| Formula | Symmetry | Functional | Surface energy [J/m²] |
|---|---|---|---|
| Ca3NF3(110) surface | #221 | r2SCAN+rVV10 | 1.0 |